Calculated properties

Q: What does HSE06 hybrid DFT give for Pb2TiO4 [I4/mmm] (at 9 GPa)?
A: The a is 3.827 Å, the c lattice constant is 12.62 Å, the mass per unit volume is 9.460 g/cm^3, the average distance from each atom to its closest neighbor is 2.082 Å, the shortest bond length from O to its first coordination sphere is 1.913 Å and the distance from O to its farthest first-shell neighbor is 1.969 Å.

Task: estimate the MACE-MPA-0+D3(BJ) (machine-learned potential) result for ordered AlP0.875As0.125 [Fmm2].
Answer: average volume per atom 20.4 A^3/atom

Q: What does HSE06+BSE give for C12H14Cl2P2O8 [P-1]?
A: The lowest direct exciton binding energy is 1.214 eV, the lowest bright exciton energy is 3.358 eV and the refractive index n at 589 nm with electron-hole interaction is 1.900.

Q: What does r2SCAN0 give for LaLu2TaO7 [Cmcm] (+1.5% biaxial strain in (001), no Poisson relaxation)?
A: The optical absorption threshold at 10 per micron is 6.902 eV, the reflectivity R(λ = 589 nm) is 10.50 %, the refractive index n (λ = 589 nm) is 1.959, the extinction coefficient κ (λ = 589 nm) is 0.000, the refractive index n (λ = 193 nm) is 2.429 and the extinction coefficient κ (λ = 193 nm) is 0.004.

Q: What does GFN1-xTB (tight binding) give for YGa3N4 [Pmm2]?
A: The G_VRH is 24.69 GPa, the Young's modulus (Voigt–Reuss–Hill average) is 67.84 GPa, the ν_VRH is 0.374, the longitudinal acoustic velocity (polycrystalline average) is 4.497 km s⁻¹, the polycrystalline shear wave velocity is 2.020 km s⁻¹ and the Debye characteristic temperature from elastic data is 295.1 K.

Q: What does HSE06 hybrid DFT give for ZrPdSi [Pnma]?
A: The calculated Eg is 0.00 eV.

Task: estimate the GGA-PBEsol result for AgHgSbSe2 [P21/m].
Answer: E_f -0.04 eV/atom

Q: What does HSE06+D3 give for InGa3Te2Se2 [Cm] (-1% uniaxial strain along [010])?
A: The a is 17.29 Å, the unit-cell edge length b is 3.939 Å, the c lattice constant is 6.913 Å, the mass per unit volume is 5.255 g/cm^3, the average distance from each atom to its closest neighbor is 2.543 Å and the shortest bond length from Ga to its first coordination sphere is 2.479 Å.

Task: estimate the WC result for Ag2AuCu5 [Cmmm].
Answer: DOS within ~0.4 eV of EF 0.273 states/eV per atom

Q: What does DFT-LDA give for mercury oxide [Pnma] (in the unit cell of SnO)?
A: The DOS within ~0.4 eV of EF is 0.213 states/eV per atom.

Task: estimate the PET-OMAD-S (machine-learned potential) result for cubic antiperovskite Ca3GeO [Pm-3m] (+1% biaxial strain in the (001) plane).
Answer: strain energy per atom 1.748 meV atom⁻¹ and average in-plane stress (tensile positive) 1.356 GPa

Task: estimate the PET-OMat-S (machine-learned potential) result for MnGaAl3 [Imma] (-0.75% biaxial strain in the (001) plane).
Answer: average volume per atom 15.4 A^3/atom